{"formula": "ThSc2", "sg": "Cmcm", "xc": "r²SCAN", "net spin moment [μ_B/atom]": 0.00}